First-principles data

compound & symmetry & method & electron density of states mass [m_e] & effective density of conduction states at 300 K [per cm³] & distance to the next conduction band [eV] & hole mass [m_e] & hole density of states mass [m_e] & effective density of valence states at 300 K [per cm³] \\
\hline
Nd(HF)(BF4)2F & No. 11 & DFT-r2SCAN & 4.5 & 2.4e+20 & 0.11 & 5.6 & 9.8 & 7.7e+20 \\